DFT results

| compound | space group | functional | remark | electron effective mass [m_e] |
|---|---|---|---|---|
| Rb2HfBrI5 | I4mm, no. 107 | AM05 | doubtful | 1.08 |
| HgGaAlTe3Se | P1, no. 1 | PBEsol+D3(BJ) | - | 0.16 |
| ZrSnPtS6 | Cm | r²SCAN+D3(BJ) | - | 1.02 |
| MgTeO4 | I-4, no. 82 | PBEsol | - | 0.77 |
| SrBePH | P3m1, no. 156 | PBEsol | - | 0.79 |
| Sr2TeF2 | I4/mmm, no. 139 | PBEsol | doubtful | 0.45 |
| In2SnTe5 | P1, no. 1 | r2SCAN | - | 0.58 |
| KAgCu2Br4 | I222, no. 23 | vdW-DF3-opt2 | - | 0.44 |
| SrZnP | C2/m, no. 12 | r2SCAN | - | 0.46 |
| CaCdZnS3 | Cm, no. 8 | PBEsol+U | - | 0.24 |
| MgThI6 | P-31m | LDA | - | 0.83 |
| Y2SiC2N6 | C2/m | r2SCAN | - | 1.12 |
| HfRhP | F-43m, no. 216 | LDA | - | 0.73 |
| SrCoO6I | P312, no. 149 | r2SCAN | doubtful | 2.57 |
| BiSb3P4O4 | P1, no. 1 | r²SCAN+D3(BJ) | - | 0.32 |
| ScInN2 | P-4m2 | PBEsol | - | 0.27 |
| ordered In0.2Al0.8N | R-3m, no. 166 | r2SCAN | - | 0.54 |
| Ca2SeH2 | I4/mmm, no. 139 | PBEsol | doubtful | 0.45 |
| ordered Sc0.4Al0.6N | Imm2, no. 44 | r²SCAN+SOC | doubtful | 0.84 |
| YTlSSe | P-6m2, no. 187 | PBEsol | doubtful | 0.46 |
| GaAuO3 | Cmmm | SCAN+rVV10 | doubtful | 1.66 |
| RbCsMgBrCl3 | I4mm | PBEsol | - | 0.38 |
| ZnTlAlSe3Te | P1, no. 1 | PBEsol | - | 0.08 |
| CuAl2AsSe2 | I-4m2, no. 119 | PBEsol | - | 0.13 |
| Li2MgCdBiSb | Pmm2, no. 25 | r²SCAN+SOC | - | 0.05 |
| ordered CaCd0.5Zn1.5Te3 | P3m1, no. 156 | PBEsol+D3 | - | 0.13 |
| BaTiN2 | P4/nmm, no. 129 | r²SCAN+rVV10 | doubtful | 0.30 |
| Ge2BiInTe5 | Cm | HSE06 | - | 0.36 |
| GeBi2S4 | R-3m, no. 166 | LDA | - | 0.18 |
| BaSnWO6 | P312, no. 149 | HSE06 | - | 0.70 |
| Sr6SnS8 | Fm-3m, no. 225 | r2SCAN | - | 0.39 |
| Al2AsSbO8 | Cmmm | r²SCAN+rVV10 | - | 0.32 |